Calculated properties

When Sc2AgAuAl2 in P3, no. 143 is calculated with AM05, the density of electronic states g(E) within roughly 0.4 eV on either side of the Fermi level is 0.444 states/eV per atom.

When the point defect La_{U} in UIr2 in Fd-3m, no. 227 (substitution level 1/8) is calculated with SOGGA, the density of electronic states g(E) within roughly 0.4 eV on either side of the Fermi level is 1.621 states/eV per atom, the spin polarisation near the Fermi level is 32.02 % and the highest spin magnetic moment among all atomic sites is 1.206 Bohr magnetons.

When the point defect Ga_{In} (next to 3 Bi, 6 In and 3 Sn) in In3SnBi in C2/m, no. 12 (substitution level 1/18) is calculated with SOGGA11 (remark: doubtful), the density of electronic states g(E) within roughly 0.4 eV on either side of the Fermi level is 0.456 states/eV per atom.

When a neutral iridium-on-bismuth antisite defect in IrAgBi2O8 in P2/m (24-atom cell) is calculated with vdW-DF3-opt2, the density of electronic states g(E) within roughly 0.4 eV on either side of the Fermi level is 0.531 states/eV per atom.

When the point defect Tl_{Al} (next to 10 Al and 2 Si) in Al8Si in I4/mmm, no. 139 (substitution level 1/64) is calculated with DFT (LDA), the density of electronic states g(E) within roughly 0.4 eV on either side of the Fermi level is 0.401 states/eV per atom.

When the neutral point defect Va_{Ir} in LaIrAl6 in P4/mmm, no. 123 (32-atom supercell) is calculated with DFT-HSE06, the density of electronic states g(E) within roughly 0.4 eV on either side of the Fermi level is 0.258 states/eV per atom.

When the neutral point defect Va_{Pd} (13-fold site) in Pd4Sn in Fdd2, no. 43 (30-atom supercell) is calculated with DFT-PBEsol, the density of electronic states g(E) within roughly 0.4 eV on either side of the Fermi level is 0.649 states/eV per atom.

We ran DFT-PBEsol on Ca substituting for Ni in L12 PtNi3 in Pm-3m (1 in 24) and found that its density of electronic states g(E) within roughly 0.4 eV on either side of the Fermi level is 1.474 states/eV per atom, its spin polarisation near the Fermi level is -50.61 % and its highest spin magnetic moment among all atomic sites is 0.793 Bohr magnetons.

When MoPd12 in Im-3, no. 204 is calculated with WC, the density of electronic states g(E) within roughly 0.4 eV on either side of the Fermi level is 1.202 states/eV per atom.

When the point defect Co_{Pt} in damiaoite (PtIn2) (substitution level 1/8) is calculated with DFT-PBEsol, the density of electronic states g(E) within roughly 0.4 eV on either side of the Fermi level is 0.444 states/eV per atom.

When Hf2ZrRhAu2Al3 in Amm2, no. 38 is calculated with DFT-PBEsol, the density of electronic states g(E) within roughly 0.4 eV on either side of the Fermi level is 0.549 states/eV per atom.

When the neutral point defect Ge_{Mn} in CaCoMnGe2 in I-4m2, no. 119 (25-atom supercell) is calculated with optPBE-vdW, the density of electronic states g(E) within roughly 0.4 eV on either side of the Fermi level is 0.707 states/eV per atom, the spin polarisation near the Fermi level is -9.09 %, the net spin magnetisation per cell is 10.21 Bohr magnetons and the highest spin magnetic moment among all atomic sites is 2.673 Bohr magnetons.

We ran DFT-PBEsol on Co substituting for Al (site 2 of 2) in D022 VAl3 in I4/mmm (1 in 27) (remark: doubtful: the average over energy may be far from the value at the Fermi level itself, and can even change the other way) and found that its density of electronic states g(E) within roughly 0.4 eV on either side of the Fermi level is 0.481 states/eV per atom.

We ran DFT (LDA) on the point defect Pb_{Sn} in Ti6PtSn2 in P-62m, no. 189 (substitution level 1/6) and found that its density of electronic states g(E) within roughly 0.4 eV on either side of the Fermi level is 1.131 states/eV per atom.

We ran DFT-HSE06 on the point defect Se_{C} in Nb2GaC MAX phase in P63/mmc, no. 194 (substitution level 1/8) and found that its density of electronic states g(E) within roughly 0.4 eV on either side of the Fermi level is 0.383 states/eV per atom.

When Pd substituting for Rh (site 1 of 2) in RhAl2 in P-62m (11.1% Pd) is calculated with DFT-HSE06, the density of electronic states g(E) within roughly 0.4 eV on either side of the Fermi level is 0.223 states/eV per atom.

We ran DFT-PBEsol on NbPd5Ag2 in Fmmm, no. 69 and found that its density of electronic states g(E) within roughly 0.4 eV on either side of the Fermi level is 0.488 states/eV per atom.

We ran DFT-PBEsol on the point defect Zn_{Au} (next to 6 Ag and 6 Au) in Au7Ag2 in P-31m, no. 162 (substitution level 1/21) (remark: doubtful) and found that its density of electronic states g(E) within roughly 0.4 eV on either side of the Fermi level is 0.292 states/eV per atom.

We ran DFT-PBEsol on the point defect N_{O} (site 2 of 6) in Sc3ZrO6 in P21/m, no. 11 (substitution level 1/24) and found that its density of electronic states g(E) within roughly 0.4 eV on either side of the Fermi level is 0.073 states/eV per atom.

When Hf8Zr3TiN4 in C2/m, no. 12 is calculated with DFT-PBEsol, the density of electronic states g(E) within roughly 0.4 eV on either side of the Fermi level is 0.662 states/eV per atom and the formation energy referenced to the Immm phases of Hf2TiN and Hf2ZrN is 16.33 meV/atom.

When the neutral point defect Va_{V} (next to 8 V) in V7Ru in Im-3m, no. 229 (32-atom supercell) is calculated with r2SCAN+SOC, the density of electronic states g(E) within roughly 0.4 eV on either side of the Fermi level is 1.184 states/eV per atom.

When the point defect Sn_{Te} in 1T-HfTe2 (substitution level 1/18) is calculated with DFT (LDA), the density of electronic states g(E) within roughly 0.4 eV on either side of the Fermi level is 0.371 states/eV per atom.

When the neutral point defect Va_{Au} (site 2 of 6) in Au12AgIn3 in Amm2, no. 38 (32-atom supercell) is calculated with HSE12s, the density of electronic states g(E) within roughly 0.4 eV on either side of the Fermi level is 0.257 states/eV per atom.

We ran DFT-PBEsol on the point defect Ga_{In} (next to 4 N) in In3AlN3P in P3m1, no. 156 (substitution level 1/12) and found that its density of electronic states g(E) within roughly 0.4 eV on either side of the Fermi level is 0.103 states/eV per atom.